Simulation summary

LuCu2 (Fd-3m) was studied in r2SCAN meta-GGA, where its mass density equals 10.54 g cm⁻³, its average nearest-neighbour interatomic distance equals 2.710 Å, its unit-cell edge length a equals 7.248 Å and its average distance from the Cu site to its 6 nearest neighbors equals 2.563 Å.
Within r2SCAN meta-GGA, monoclinic Ag2AlInO4 (#12) is found to have a mass density of 6.810 g cm⁻³, an average nearest-neighbour interatomic distance of 2.003 Å, a unit-cell edge length a of 12.52 Å, a lattice parameter b of 3.063 Å, a c of 5.407 Å and a lattice angle β of the conventional cell of 97.45 degrees.
Rb2ZrCl2Br4 (C2/m) was studied in r2SCAN meta-GGA, where its mass density equals 3.674 g cm⁻³, its average nearest-neighbour interatomic distance equals 2.754 Å, its unit-cell edge length a equals 12.58 Å, its lattice parameter b equals 7.543 Å, its c equals 6.257 Å and its lattice angle β of the conventional cell equals 96.34 degrees.
Within r2SCAN meta-GGA, orthorhombic Ca2Al2In (#71) is found to have a mass density of 3.191 g cm⁻³, an average nearest-neighbour interatomic distance of 2.924 Å, a unit-cell edge length a of 4.477 Å, a lattice parameter b of 5.920 Å, a c of 9.775 Å and an average distance from the Al site to its 3 nearest neighbors of 2.729 Å.
rhombohedral RbLaSSe (#160) was studied in r2SCAN meta-GGA, where its mass density equals 4.277 g cm⁻³, its average nearest-neighbour interatomic distance equals 3.082 Å, its unit-cell edge length a equals 4.389 Å, its c equals 23.42 Å and its average distance from the Rb site to its 6 nearest neighbors equals 3.445 Å.
orthorhombic Ba2MnCo3Sb4 (#21) was studied in DFT (PBEsol), where its mass density equals 7.343 g cm⁻³, its average nearest-neighbour interatomic distance equals 2.702 Å, its unit-cell edge length a equals 6.281 Å, its lattice parameter b equals 11.38 Å, its c equals 6.287 Å and its average bond length from Co to its 4 closest atoms equals 2.509 Å.
Al2N (R-3m) was studied in rVV10, where its mass density equals 3.339 g cm⁻³, its average nearest-neighbour interatomic distance equals 2.074 Å, its unit-cell edge length a equals 2.925 Å, its c equals 27.37 Å and its average distance from the Al site to its 3 nearest neighbors equals 2.074 Å.
Within r2SCAN meta-GGA, Al3GaN3P (Cm) is found to have a mass density of 3.630 g cm⁻³, an average nearest-neighbour interatomic distance of 1.967 Å, a unit-cell edge length a of 12.14 Å, a lattice parameter b of 3.308 Å, a c of 5.710 Å and a lattice angle β of the conventional cell of 116.8 degrees.